Within r2SCAN shifted to the HSE06 gap, CuVF6 (P-1) is found to have an E_onset (direct absorption, α = 1/μm) of 3.41 eV, a calculated onset–gap separation (E_onset − E_gap) of 0.00 eV, an E_onset (direct absorption, α = 10/μm) of 3.52 eV, a direct absorption coefficient at 589 nm of 0.00 per μm and a theoretical maximum power conversion efficiency of a 0.5 μm thick solar cell from direct absorption of 1.6 %.

Br1 Ca1 Te1 Tl1 (R3m) was studied in r2SCAN+rVV10 shifted to the HSE06 gap, where its E_onset (direct absorption, α = 1/μm) equals 3.18 eV, its calculated onset–gap separation (E_onset − E_gap) equals 0.37 eV, its E_onset (direct absorption, α = 10/μm) equals 3.51 eV, its direct absorption coefficient at 589 nm equals 0.00 per μm and its theoretical maximum power conversion efficiency of a 0.5 μm thick solar cell from direct absorption equals 3.1 %.

Ca1 F1 N1 Sr1 (R3m) was studied in r2SCAN shifted to the HSE06 gap, where its E_onset (direct absorption, α = 1/μm) equals 2.80 eV, its calculated onset–gap separation (E_onset − E_gap) equals 0.07 eV, its E_onset (direct absorption, α = 10/μm) equals 3.49 eV, its direct absorption coefficient at 589 nm equals 0.00 per μm and its theoretical maximum power conversion efficiency of a 0.5 μm thick solar cell from direct absorption equals 6.7 %.

Within r2SCAN shifted to the HSE06 gap, Li2 Mn1 Se4 Si1 (Pmn2₁) is found to have an E_onset (direct absorption, α = 1/μm) of 3.38 eV, a calculated onset–gap separation (E_onset − E_gap) of 0.07 eV, an E_onset (direct absorption, α = 10/μm) of 4.06 eV, a direct absorption coefficient at 589 nm of 0.00 per μm and a theoretical maximum power conversion efficiency of a 0.5 μm thick solar cell from direct absorption of 1.8 %.

Within r2SCAN+rVV10 shifted to the HSE06 gap, C4H3N5 (P21/c) is found to have an E_onset (direct absorption, α = 1/μm) of 4.49 eV, a calculated onset–gap separation (E_onset − E_gap) of 0.02 eV, an E_onset (direct absorption, α = 10/μm) of 4.61 eV, a direct absorption coefficient at 589 nm of 0.00 per μm and a theoretical maximum power conversion efficiency of a 0.5 μm thick solar cell from direct absorption of 0.0 %.

Within r2SCAN+U shifted to the HSE06 gap, Mn1 O5 Ti2 (Cmcm) is found to have an E_onset (direct absorption, α = 1/μm) of 2.88 eV, a calculated onset–gap separation (E_onset − E_gap) of 0.05 eV, an E_onset (direct absorption, α = 10/μm) of 3.44 eV, a direct absorption coefficient at 589 nm of 0.00 per μm and a theoretical maximum power conversion efficiency of a 0.5 μm thick solar cell from direct absorption of 5.6 %.

Mg2UTeO8 (Cmmm) was studied in r2SCAN shifted to the HSE06 gap, where its E_onset (direct absorption, α = 1/μm) equals 3.49 eV, its calculated onset–gap separation (E_onset − E_gap) equals 0.22 eV, its E_onset (direct absorption, α = 10/μm) equals 4.00 eV, its direct absorption coefficient at 589 nm equals 0.00 per μm and its theoretical maximum power conversion efficiency of a 0.5 μm thick solar cell from direct absorption equals 1.1 %.

Within r2SCAN+rVV10 shifted to the HSE06 gap, Rb3Tl3MgBr8 (R-3m) is found to have an E_onset (direct absorption, α = 1/μm) of 4.41 eV, a calculated onset–gap separation (E_onset − E_gap) of 0.14 eV, an E_onset (direct absorption, α = 10/μm) of 4.91 eV, a direct absorption coefficient at 589 nm of 0.00 per μm and a theoretical maximum power conversion efficiency of a 0.5 μm thick solar cell from direct absorption of 0.0 %.

Li4SmDy3S8 (R-3m) was studied in r2SCAN shifted to the HSE06 gap (remark: 4f levels left out), where its E_onset (direct absorption, α = 1/μm) equals 3.74 eV, its calculated onset–gap separation (E_onset − E_gap) equals 0.95 eV, its E_onset (direct absorption, α = 10/μm) equals 3.81 eV, its direct absorption coefficient at 589 nm equals 0.00 per μm and its theoretical maximum power conversion efficiency of a 0.5 μm thick solar cell from direct absorption equals 0.6 %.

Ba1 Se4 Sn1 Sr1 (Ama2) was studied in r2SCAN+rVV10 shifted to the HSE06 gap, where its E_onset (direct absorption, α = 1/μm) equals 2.90 eV, its calculated onset–gap separation (E_onset − E_gap) equals 0.04 eV, its E_onset (direct absorption, α = 10/μm) equals 3.26 eV, its direct absorption coefficient at 589 nm equals 0.00 per μm and its theoretical maximum power conversion efficiency of a 0.5 μm thick solar cell from direct absorption equals 5.7 %.

Zr11VO24 (P1) was studied in r2SCAN+U shifted to the HSE06 gap, where its E_onset (direct absorption, α = 1/μm) equals 3.44 eV, its calculated onset–gap separation (E_onset − E_gap) equals 0.05 eV, its E_onset (direct absorption, α = 10/μm) equals 6.04 eV, its direct absorption coefficient at 589 nm equals 0.00 per μm and its theoretical maximum power conversion efficiency of a 0.5 μm thick solar cell from direct absorption equals 0.4 %.

EuInI3 (Cmcm) was studied in r2SCAN+rVV10 shifted to the HSE06 gap, where its E_onset (direct absorption, α = 1/μm) equals 2.93 eV, its calculated onset–gap separation (E_onset − E_gap) equals 0.11 eV, its E_onset (direct absorption, α = 10/μm) equals 3.67 eV, its direct absorption coefficient at 589 nm equals 0.00 per μm and its theoretical maximum power conversion efficiency of a 0.5 μm thick solar cell from direct absorption equals 5.3 %.

C₈H₈Cl₂O₆ (P2₁/c) was studied in r2SCAN+rVV10 shifted to the HSE06 gap, where its E_onset (direct absorption, α = 1/μm) equals 3.82 eV, its calculated onset–gap separation (E_onset − E_gap) equals 0.00 eV, its E_onset (direct absorption, α = 10/μm) equals 4.00 eV, its direct absorption coefficient at 589 nm equals 0.00 per μm and its theoretical maximum power conversion efficiency of a 0.5 μm thick solar cell from direct absorption equals 0.2 %.

Within r2SCAN+rVV10 shifted to the HSE06 gap, BaMnSe2 (P21/c) is found to have an E_onset (direct absorption, α = 1/μm) of 3.12 eV, a calculated onset–gap separation (E_onset − E_gap) of 0.28 eV, an E_onset (direct absorption, α = 10/μm) of 3.53 eV, a direct absorption coefficient at 589 nm of 0.00 per μm and a theoretical maximum power conversion efficiency of a 0.5 μm thick solar cell from direct absorption of 3.2 %.

Within r2SCAN+rVV10 shifted to the HSE06 gap, TlAgPu2Br8 (P2/m) is found to have an E_onset (direct absorption, α = 1/μm) of 3.04 eV, a calculated onset–gap separation (E_onset − E_gap) of 0.18 eV, an E_onset (direct absorption, α = 10/μm) of 5.18 eV, a direct absorption coefficient at 589 nm of 0.00 per μm and a theoretical maximum power conversion efficiency of a 0.5 μm thick solar cell from direct absorption of 3.3 %.

Within r2SCAN+U+rVV10 shifted to the HSE06 gap, Ba2 Cl6 Cr1 (P2₁/c) is found to have an E_onset (direct absorption, α = 1/μm) of 3.50 eV, a calculated onset–gap separation (E_onset − E_gap) of 0.07 eV, an E_onset (direct absorption, α = 10/μm) of 5.98 eV, a direct absorption coefficient at 589 nm of 0.00 per μm and a theoretical maximum power conversion efficiency of a 0.5 μm thick solar cell from direct absorption of 0.5 %.

Within r2SCAN+rVV10 shifted to the HSE06 gap, Ag1 Br6 Cd1 Sc1 (P3̄1c) is found to have an E_onset (direct absorption, α = 1/μm) of 3.68 eV, a calculated onset–gap separation (E_onset − E_gap) of 0.12 eV, an E_onset (direct absorption, α = 10/μm) of 3.92 eV, a direct absorption coefficient at 589 nm of 0.00 per μm and a theoretical maximum power conversion efficiency of a 0.5 μm thick solar cell from direct absorption of 0.6 %.

(NH4)2CuCl4·2H2O (P42/mnm) was studied in r2SCAN+rVV10 shifted to the HSE06 gap, where its E_onset (direct absorption, α = 1/μm) equals 3.45 eV, its calculated onset–gap separation (E_onset − E_gap) equals 0.18 eV, its E_onset (direct absorption, α = 10/μm) equals 3.56 eV, its direct absorption coefficient at 589 nm equals 0.00 per μm and its theoretical maximum power conversion efficiency of a 0.5 μm thick solar cell from direct absorption equals 1.3 %.

Within r2SCAN shifted to the HSE06 gap, Na1 O1 P1 S3 Zn1 (P1) is found to have an E_onset (direct absorption, α = 1/μm) of 4.71 eV, a calculated onset–gap separation (E_onset − E_gap) of 0.30 eV, an E_onset (direct absorption, α = 10/μm) of 5.18 eV, a direct absorption coefficient at 589 nm of 0.00 per μm and a theoretical maximum power conversion efficiency of a 0.5 μm thick solar cell from direct absorption of 0.0 %.

K6 O6 Te1 (R3̄) was studied in r2SCAN shifted to the HSE06 gap, where its E_onset (direct absorption, α = 1/μm) equals 3.98 eV, its calculated onset–gap separation (E_onset − E_gap) equals 0.63 eV, its E_onset (direct absorption, α = 10/μm) equals 4.53 eV, its direct absorption coefficient at 589 nm equals 0.00 per μm and its theoretical maximum power conversion efficiency of a 0.5 μm thick solar cell from direct absorption equals 0.2 %.

La4OS4Cl2 (Cmc21) was studied in r2SCAN shifted to the HSE06 gap, where its E_onset (direct absorption, α = 1/μm) equals 3.95 eV, its calculated onset–gap separation (E_onset − E_gap) equals 0.06 eV, its E_onset (direct absorption, α = 10/μm) equals 4.18 eV, its direct absorption coefficient at 589 nm equals 0.00 per μm and its theoretical maximum power conversion efficiency of a 0.5 μm thick solar cell from direct absorption equals 0.1 %.

C₁₂H₁₃N₃O (P1̄) was studied in r2SCAN+rVV10 shifted to the HSE06 gap, where its E_onset (direct absorption, α = 1/μm) equals 3.97 eV, its calculated onset–gap separation (E_onset − E_gap) equals 0.04 eV, its E_onset (direct absorption, α = 10/μm) equals 4.18 eV, its direct absorption coefficient at 589 nm equals 0.00 per μm and its theoretical maximum power conversion efficiency of a 0.5 μm thick solar cell from direct absorption equals 0.0 %.

Within r2SCAN+U shifted to the HSE06 gap, Mn1 Na2 O15 P5 (P2₁/m) is found to have an E_onset (direct absorption, α = 1/μm) of 4.15 eV, a calculated onset–gap separation (E_onset − E_gap) of 0.57 eV, an E_onset (direct absorption, α = 10/μm) of 4.25 eV, a direct absorption coefficient at 589 nm of 0.00 per μm and a theoretical maximum power conversion efficiency of a 0.5 μm thick solar cell from direct absorption of 0.2 %.

Within r2SCAN+rVV10 shifted to the HSE06 gap, C2 O6 Sb1 Tl1 (C2/c) is found to have an E_onset (direct absorption, α = 1/μm) of 4.94 eV, a calculated onset–gap separation (E_onset − E_gap) of 0.52 eV, an E_onset (direct absorption, α = 10/μm) of 5.30 eV, a direct absorption coefficient at 589 nm of 0.00 per μm and a theoretical maximum power conversion efficiency of a 0.5 μm thick solar cell from direct absorption of 0.0 %.

Within r2SCAN shifted to the HSE06 gap, KBaNpO4 (I4mm) is found to have an E_onset (direct absorption, α = 1/μm) of 3.24 eV, a calculated onset–gap separation (E_onset − E_gap) of 0.64 eV, an E_onset (direct absorption, α = 10/μm) of 5.59 eV, a direct absorption coefficient at 589 nm of 0.00 per μm and a theoretical maximum power conversion efficiency of a 0.5 μm thick solar cell from direct absorption of 1.9 %.

Within r2SCAN shifted to the HSE06 gap, Al1 Cs2 H6 Na1 (R3̄m) is found to have an E_onset (direct absorption, α = 1/μm) of 4.57 eV, a calculated onset–gap separation (E_onset − E_gap) of 1.01 eV, an E_onset (direct absorption, α = 10/μm) of 5.13 eV, a direct absorption coefficient at 589 nm of 0.00 per μm and a theoretical maximum power conversion efficiency of a 0.5 μm thick solar cell from direct absorption of 0.0 %.

C₁₆H₂₂N₁₀O₁₀ (P1̄) was studied in r2SCAN+rVV10 shifted to the HSE06 gap, where its E_onset (direct absorption, α = 1/μm) equals 3.90 eV, its calculated onset–gap separation (E_onset − E_gap) equals 0.03 eV, its E_onset (direct absorption, α = 10/μm) equals 4.46 eV, its direct absorption coefficient at 589 nm equals 0.00 per μm and its theoretical maximum power conversion efficiency of a 0.5 μm thick solar cell from direct absorption equals 0.1 %.

C₆H₁₄Mo₂N₂O₈S₄Zn (P2₁) was studied in r2SCAN+rVV10 shifted to the HSE06 gap, where its E_onset (direct absorption, α = 1/μm) equals 3.69 eV, its calculated onset–gap separation (E_onset − E_gap) equals 0.02 eV, its E_onset (direct absorption, α = 10/μm) equals 3.94 eV, its direct absorption coefficient at 589 nm equals 0.00 per μm and its theoretical maximum power conversion efficiency of a 0.5 μm thick solar cell from direct absorption equals 0.4 %.

Co2 F6 Fe1 (C2/m) was studied in r2SCAN+U shifted to the HSE06 gap, where its E_onset (direct absorption, α = 1/μm) equals 4.66 eV, its calculated onset–gap separation (E_onset − E_gap) equals 1.15 eV, its E_onset (direct absorption, α = 10/μm) equals 6.61 eV, its direct absorption coefficient at 589 nm equals 0.00 per μm and its theoretical maximum power conversion efficiency of a 0.5 μm thick solar cell from direct absorption equals 0.0 %.

C₁₁H₁₄N₃O₅P (P1̄) was studied in r2SCAN+rVV10 shifted to the HSE06 gap, where its E_onset (direct absorption, α = 1/μm) equals 5.19 eV, its calculated onset–gap separation (E_onset − E_gap) equals 0.04 eV, its E_onset (direct absorption, α = 10/μm) equals 5.66 eV, its direct absorption coefficient at 589 nm equals 0.00 per μm and its theoretical maximum power conversion efficiency of a 0.5 μm thick solar cell from direct absorption equals 0.0 %.

Fe2 O12 Se4 Zn1 (Pc) was studied in r2SCAN+U shifted to the HSE06 gap, where its E_onset (direct absorption, α = 1/μm) equals 3.51 eV, its calculated onset–gap separation (E_onset − E_gap) equals 0.03 eV, its E_onset (direct absorption, α = 10/μm) equals 3.69 eV, its direct absorption coefficient at 589 nm equals 0.00 per μm and its theoretical maximum power conversion efficiency of a 0.5 μm thick solar cell from direct absorption equals 1.2 %.

Within r2SCAN+rVV10 shifted to the HSE06 gap, Cl4 K2 Pb1 (Pbam) is found to have an E_onset (direct absorption, α = 1/μm) of 4.72 eV, a calculated onset–gap separation (E_onset − E_gap) of 0.46 eV, an E_onset (direct absorption, α = 10/μm) of 5.53 eV, a direct absorption coefficient at 589 nm of 0.00 per μm and a theoretical maximum power conversion efficiency of a 0.5 μm thick solar cell from direct absorption of 0.0 %.